Calculated properties

| formula | space group | case | functional | remark | result |
|---|---|---|---|---|---|
| Ca2PbBr6 | P-31m, #162 | (10-10) surface plane, 6.3 Å thick layer | DFT-HSE06 | - | electron affinity 2.4 eV |
| Ag3SiTe4 | I-42m | I substituting for Te, 1 in 16 | DFT-PBEsol | - | substitution energy -0.4 eV |
| Cd2SSe | R3m, #160 | neutral interstitial H, 48-atom supercell | DFT-r2SCAN | - | largest shift of a host atom 0.908 Å |
| La2CuIn7 | P4mm, #99 | neutral In vacancy (site 3 of 5), 30-atom supercell | r²SCAN+D3(BJ) | - | density of states within about 0.4 eV of the Fermi level 0.358 states/eV per atom |
| VZn5Pt3 | Imm2, #44 | - | vdW-DF2 | doubtful: it includes the strain energy of another functional's geometry | energy of formation -0.3 eV/atom |
| K2Li3Br5 | C2/m, #12 | (010) surface plane, 4.2 Å thick layer | MACE-MPA-0 (machine-learned potential) | - | surface energy 0.2 J/m2 |
| Sc6IrSb2 | P-62m | (10-10) surface, 13.2 Å film | DFT-HSE06 | doubtful: it includes the strain energy of another functional's geometry | surface energy 1.0 J/m2 |
| Cs4CuAg3O4 | Fmm2, #42 | - | DFT-PBEsol | - | volume 26 Å³/atom |
| Ta5Te2 | I4/mmm, #139 | 2D sheet, 1 layer thick | r²SCAN+D3(BJ)-ATM | - | energy of formation -0.2 eV/atom |
| CoCu4Al5 | C2/m | (100) surface, 15.0 Å film | HISS | - | calculated band gap 0.0 eV |
| ThPbI2Br4 | Cc, #9 | - | revM06 | - | calculated band gap 5.3 eV |
| TiTa2Si2 | P4/mbm | - | r²SCAN+SOC | - | density of states within about 0.2 eV of the Fermi level 0.249 states/eV per atom |